Calculated properties

SnSrF4 (P4/mmm) by DFT (r2SCAN) -> me* 0.52 m_0
In2Pd4Sc3 (P-3m1) by DFT (r2SCAN) -> unscreened Drude plasma energy 3.15 eV, lowest bare plasma energy over all polarisations 2.47 eV, lowest plasmon energy ħω_pl 11.98 eV, quasi-static Q_LSPR (−ε1/ε2) at 633 nm 0.26, solar absorptance at zero transmittance 43 %, T_lum (film thickness 10 nm) 43 %